Calculated properties

Compound, Symmetry, Case, Functional, Result
Pd₅As₃, "P3₁21, No. 152", -, r2SCAN+rVV10, ρ 9.63 g/cc; energy relative to competing phases 58 meV per atom; cohesive energy E_c 4.25 eV/atom; N(E_F) 0.51 per eV per atom
La₂HfO₂(AsO₄)₂, "Pbcn, No. 60", NSP calculation, r2SCAN+rVV10, ρ 6.56 g/cc; cohesive energy E_c 6.19 eV/atom
Nb₂BeB₂, "P4/mbm, No. 127", -, DFT-r2SCAN, ρ 6.55 g/cc; cohesive energy E_c 6.35 eV/atom; N(E_F) 0.405 per eV per atom
GeN, P21/m, -, DFT-r2SCAN, ρ 5.30 g/cc; energy relative to competing phases 64 meV per atom; N(E_F) 0.03 per eV per atom
NiSnO3, R3c, -, r2SCAN+U, ρ 6.79 g/cc
Mg2MnNi4Al, I4/mmm, -, DFT-r2SCAN, ρ 5.98 g/cc; cohesive energy E_c 3.89 eV/atom; N(E_F) 0.426 per eV per atom
ZrNb3Mn6Si2, P3m1, -, DFT-r2SCAN, ρ 7.30 g/cc; energy relative to competing phases 44 meV per atom; cohesive energy E_c 4.80 eV/atom; N(E_F) 0.59 per eV per atom
Ni2Sc2O5, P-1, -, r2SCAN+U, ρ 5.23 g/cc; energy relative to competing phases 51 meV per atom
MgV₂Se₄, "Pmc2₁, No. 26", -, r2SCAN+rVV10, ρ 5.17 g/cc; energy relative to competing phases 94 meV per atom; cohesive energy E_c 4.26 eV/atom
β-LiUO2(AsO4), P-1, -, DFT-r2SCAN, ρ 5.29 g/cc; energy relative to competing phases -7 meV per atom; cohesive energy E_c 5.41 eV/atom
FeCo₂Pd, "P4/mmm, No. 123", -, DFT-r2SCAN, ρ 9.43 g/cc; energy relative to competing phases 62 meV per atom; cohesive energy E_c 4.62 eV/atom; N(E_F) 0.59 per eV per atom
Ba₂ScCrN₄, "Cmcm, No. 63", -, DFT-r2SCAN, ρ 5.11 g/cc; energy relative to competing phases 218 meV per atom; cohesive energy E_c 4.95 eV/atom; N(E_F) 0.20 per eV per atom
SbTe3, R-3m, -, r2SCAN+rVV10, ρ 6.70 g/cc; energy relative to competing phases 110 meV per atom; cohesive energy E_c 2.55 eV/atom; N(E_F) 0.57 per eV per atom
Li₆Ca₁₄P₆SI₁₄, "P3̄, No. 147", -, DFT-r2SCAN, ρ 3.59 g/cc; energy relative to competing phases 6 meV per atom; cohesive energy E_c 3.56 eV/atom
Li₇Fe₄Co₄As₈, "Pmm2, No. 25", -, DFT-r2SCAN, ρ 5.12 g/cc; cohesive energy E_c 3.54 eV/atom; N(E_F) 0.358 per eV per atom
Sr4CoN3, P42/mmc, -, DFT-r2SCAN, ρ 4.29 g/cc; energy relative to competing phases 37 meV per atom; cohesive energy E_c 3.93 eV/atom; N(E_F) 0.27 per eV per atom